Cd5(BO3)3Cl in Cm, #8 / DFT-r2SCAN / bulk modulus K: 109 GPa
CaNi2Cu in R-3m, #166 / DFT-r2SCAN / ρλ product along the least favorable axis: 23.6 ×10⁻¹⁶ Ω m²
EuRh2Ge2 in I4/mmm, #139 / DFT-r2SCAN / orbital-resolved DOS at EF for Eu 5d (eV⁻¹ per Eu atom): 0.36 / orbital-resolved DOS at EF for Eu 4f (eV⁻¹ per Eu atom): 0.88 / orbital-resolved DOS at EF for Rh 4d (eV⁻¹ per Rh atom): 0.31 / orbital-resolved DOS at EF for Ge 4s (eV⁻¹ per Ge atom): 0.028 / orbital-resolved DOS at EF for Ge 4p (eV⁻¹ per Ge atom): 0.21
La2CoO5 in P1, #1 / DFT-HSE06 / largest absolute integrated magnetization in any Co atomic sphere: 2.30 μ_B / largest absolute integrated magnetization in any O atomic sphere: 0.19 μ_B